First-principles data

At the B3LYP-D4/C-PCM with no outer waters level, aqueous [TaO(C3H2O4)(OH)3]²⁻ (distorted octahedral, singlet, ligand bound by 2 carboxyl O; ligand, in any protonation state: malonate) shows a shortest bond length from Ta to the ligand's carboxyl O of 2.138 Å, a longest bond length from Ta to the ligand's carboxyl O of 2.252 Å, a bond length from Ta to oxo of 1.785 Å, a shortest bond length from Ta to hydroxide of 1.984 Å and a longest bond length from Ta to hydroxide of 2.023 Å.